Compound & System & Theory & Remark & Bulk-to-free-surface segregation energy of a substitutional solute, bulk NiSi$_2$ to NiSi$_2$ fracture surface (negative ⇒ segregation favoured) [eV] \\
\hline
As substituting for Si at the coincidence interface of Si-terminated NiSi2(111) with O-terminated α-quartz SiO2(0001) & one solute atom per 0.88 nm², matched at 7:4 surface cells, rotated by 19.1°, SiO2 strained by 2.4% and 2.4% & DFT (r2SCAN) & not checked against measurements; an idealized interface, with no sites tried inside the SiO2; the partner has distorted; the conductor would break within itself first; the bare oxygen-rich face may have a lower form & -2.00 \\